- interstitial nitrogen impurity just beneath the (110) face of tungsten, most favorable subsurface site in the 2.15–4.3 Å depth range for the most weakly adsorbed atom at a coverage of 5.3 N atoms per nm² (3 per supercell), the rest left on the surface: rev-vdW-DF2 N vibrational frequency (lowest of three modes, frozen lattice) 410 cm^-1, frequency ν of the second stiffest of the three localized N modes with the host held fixed 420 cm^-1, highest of the three vibrational frequencies of N (host atoms fixed) 860 cm^-1
- CdI2-type hafnium(IV) sulfide, Ge substituting for Hf (GeHf): HSE (remark: a charge may not be stable) zero-phonon line for hole capture in charge state -1 1.20 eV, Franck–Condon relaxation energy on hole trapping by the -1 charge state 0.41 eV, ⟨ħω⟩ (h⁺ capture, initial q = -1) 35 meV, lower limit on the Huang–Rhys factor for hole capture by a center of charge -1 11.7, classical NMP hole-capture barrier (initial charge state -1) 0.39 eV, luminescence band maximum for radiative capture of a hole by the defect with charge -1 0.79 eV
- pseudomorphic vanadium on hafnium (0001): rev-vdW-DF2 (remark: the same calculation in r2SCAN+rVV10 missed its lab check on wetting) incremental formation energy per atom of layer 1 vs. unstrained bulk metal (negative values indicate wetting) 0.88 eV, formation energy per atom of monolayer 2 relative to the unstrained bulk metal 0.29 eV, formation energy per atom of monolayer 3 relative to the unstrained bulk metal 0.52 eV, change in surface energy on adding the first monolayer, relative to the bulk metal 1.61 J/m2, energy per atom to bury the first monolayer beneath the top substrate layer -0.19 eV
- α-cristobalite SiO2(101) surface with 4.9 single silanol groups per nm², band of the antisymmetric C-H stretch of CH3 bonded to O (4 modes per cell) at the reacting site after the step O-H* + SiPh(OMe)3 → O-SiPh(OMe)2* + MeOH, 1.6 nm² supercell: r2SCAN+rVV10 (remark: the product may have lower forms) mean bond distance of the stretching bonds 1.091 Å, interatomic force constant along the bond axis, from the Cartesian Hessian 30.4 eV/Å²
- cleavage of hydrogen from surface-bound CHCHC, with CHCC and H both staying adsorbed, on Al3Ta(110) terminated by aluminum: optB88-vdW//rev-vdW-DF2 (remark: not checked against measurements) reaction energy for separately adsorbed reactants and products 0.35 eV
- CO2 adsorbed on bare NiAl(110), coverage 1.08 per nm², intact: r2SCAN+rVV10 (remark: this method missed its lab check; at best metastable, as a reacted form is lower in r2SCAN+rVV10) adsorption energy (negative if bound) -0.82 eV
- amorphous In-Ga-Zn oxide (In:Ga:Zn = 1:2:1), In atom (neighbours O at 2.03, 2.13, 2.15, 2.17 and 2.24 Å; nearest metal Ga at 3.17 Å; 4.13 Å from the defect) at an O vacancy (charge +1; the missing O was bonded to 1 In, 2 Ga and 1 Zn; nearest metals Ga at 1.9 Å, Zn at 2.0 Å, In at 2.3 Å, Ga at 2.5 Å and Ga at 3.1 Å): r²SCAN (remark: a learned potential made the glass; this form is never the stable one in HSE06) local s spin magnetization inside the PAW sphere 0.005 electrons, p-projected spin density integrated over the atomic PAW sphere 0.001 electrons, local d spin magnetization in the PAW sphere 0.001 electrons
- B2 ruthenium monoaluminide, Cd substituting for Ru (CdRu): r²SCAN (remark: not checked against measurements) diagonal component of the isotropic elastic dipole tensor, P_11 = P_22 = P_33 (positive for lattice expansion) 8.8 eV
- Ge + Br system (two neutral atoms in free space), lowest state found, referenced to the free atoms: scalar-relativistic LDA (remark: not checked against measurements) interaction potential at an internuclear distance of 1.2 Å 50.49 eV, interaction potential at an internuclear distance of 1.3 Å 31.79 eV, interaction potential at an internuclear distance of 1.4 Å 19.21 eV, interaction potential at an internuclear distance of 1.5 Å 10.75 eV, interaction potential at an internuclear distance of 1.6 Å 5.097 eV, interaction potential at an internuclear distance of 1.8 Å -1.087 eV
- an isolated pair of neutral Tc and Au atoms, lowest electronic state found, relative to the separate atoms: scalar-relativistic r2SCAN (remark: not checked against measurements) interaction potential at an internuclear distance of 0.9 Å 425.0 eV, interaction potential at an internuclear distance of 1 Å 259.2 eV
- hydroxylated monoclinic HfO2(-111), with 2.3 terminal OH and 2.3 bridging OH per nm², reaction aniline → NHPh* + H* (by N-H scission), 1.31 nm² cell: HSE06-D3(BJ)//r2SCAN+rVV10 (remark: r2SCAN+rVV10 missed its lab check on barriers; the adsorbed and transition states count from slightly different forms of the surface; the reference surface relaxed to a lower form; the surface rearranged as it relaxed) activation energy E_a referenced to the adsorbed state 0.87 eV
- antiparallel ZrSe2 homobilayer with the stacking sequence AbC AcB, at 8 GPa vertical pressure, sites listed from the bottom up, capitals for anions: optB86b-vdW (remark: not checked against measurements) absolute VBM position (referenced to the vacuum above) -5.641 eV, conduction-band minimum (CBM) measured from the upper-surface vacuum level -5.247 eV
- the aqueous conversion of [WO2Cl(OH)2(H2O)]⁻ (distorted octahedral, singlet) to [WO3Cl]⁻ (tetrahedral, singlet), balanced by liquid water: LC-ωPBE-D3(BJ)/SMD//B3LYP-D4 with no outer waters (remark: not checked against measurements) ΔG° at 25 °C 7.8 kJ/mol
- H-transfer step from adsorbed CH3C(CH2)CH3 to the Cu(111) surface, CH3C(CH2)CH3* → CH3C(CH)CH3* + H*: optB88-vdW//rev-vdW-DF2 (remark: not checked against measurements) reaction energy for separately adsorbed reactants and products 0.80 eV
- BCl3 on bare beta-Ga2O3(010), undissociated, 0.73 molecules/nm²: r2SCAN+rVV10 (remark: the surface is metastable, as it has a lower form; at best metastable, as a reacted form is lower in r2SCAN+rVV10) adsorbate charge state from Bader charge analysis (net charge, electron gain negative) 0.23 e, vacuum level shift upon adsorption 0.06 eV
- the reaction CNH* → CN* + H* on Ni(111): optB88-vdW//rev-vdW-DF2 (remark: the same calculation in rev-vdW-DF2 missed its lab check) intrinsic activation energy of the surface step, from the adsorbed reactant 1.09 eV